We ran r2SCAN+DMFT at 600 K, paramagnetic on FeN in P42/mmc (double counting: following, kelvin: 600) and found that its paramagnet's gap by DMFT is 0.0 eV.